{"formula": "trigonal Mg₃Hg₂ZnS₆ (magnesium mercury zinc sulfide)", "sg": "P3m1", "case": "at the lattice parameters of Cd₃Hg₂ZnS₆", "xc": "PBEsol", "remark": "without LO-TO splitting", "ω_max(Γ) [cm⁻¹]": 371}
{"formula": "tetragonal B₃N₄Sc", "sg": "P4̄m2", "case": "at the lattice parameters of AlB₃N₄", "xc": "r2SCAN", "remark": "without LO-TO splitting", "ω_max(Γ) [cm⁻¹]": 1187}
{"formula": "rhombohedral As₄B₄InN", "sg": "R3m", "case": "biaxially strained by +1.2% in the (101̄0) plane", "xc": "MACE-MPA-0 (machine-learned potential)", "remark": "without LO-TO splitting", "ω_max(Γ) [cm⁻¹]": 626}
{"formula": "tetragonal CaCu₂NSi₂", "sg": "I4/mmm", "xc": "HSE06", "remark": "without LO-TO splitting", "ω_max(Γ) [cm⁻¹]": 1007}
{"formula": "orthorhombic Cd₂Mg₂S₃Se", "sg": "Pmm2", "case": "P = 1 GPa", "xc": "r2SCAN", "remark": "without LO-TO splitting", "ω_max(Γ) [cm⁻¹]": 378}
{"formula": "Cd3HgZn2Te6", "sg": "Cm", "xc": "PET-MAD-S 1.6 (machine-learned potential)", "remark": "without LO-TO splitting", "ω_max(Γ) [cm⁻¹]": 177}
{"formula": "orthorhombic BrSY", "sg": "Pmmn", "xc": "rVV10", "remark": "without LO-TO splitting", "ω_max(Γ) [cm⁻¹]": 303}
{"formula": "monoclinic AuBrClINa₄", "sg": "P2/m", "case": "ε = +1.6% along [001], all other strain components zero", "xc": "r2SCAN", "remark": "without LO-TO splitting", "ω_max(Γ) [cm⁻¹]": 195}
{"formula": "In2Ga2BAs5", "sg": "I-4m2", "case": "+4.5% uniaxial strain along [110]", "xc": "PET-OMAD-S (machine-learned potential)", "remark": "without LO-TO splitting", "ω_max(Γ) [cm⁻¹]": 514}
{"formula": "monoclinic As₃Be₂PSn₂", "sg": "C2", "case": "biaxially strained by +3% in the (001) plane", "xc": "PET-OMAD-S (machine-learned potential)", "remark": "without LO-TO splitting", "ω_max(Γ) [cm⁻¹]": 516}
{"formula": "rhombohedral GaInPSb", "sg": "R3m", "case": "at the lattice parameters of InAlPSb", "xc": "MACE-MPA-0 (machine-learned potential)", "remark": "without LO-TO splitting", "ω_max(Γ) [cm⁻¹]": 333}
{"formula": "orthorhombic Al₅As₂P₃", "sg": "Imm2", "xc": "r2SCAN", "remark": "without LO-TO splitting", "ω_max(Γ) [cm⁻¹]": 447}